First-principles data

| formula | system | theory | Bader charge of O (one atom 5.1 Å from the defect's centre) [e] |
|---|---|---|---|
| baddeleyite (zirconium(IV) oxide) | yttrium-on-zirconium substitution adjacent to a fluorine-on-oxygen substitution (Y_{Zr}–F_{O}), 0 charge state, on the oxygen site with 3 zirconium neighbors between 2.05 and 2.16 Å | r²SCAN | -1.35 |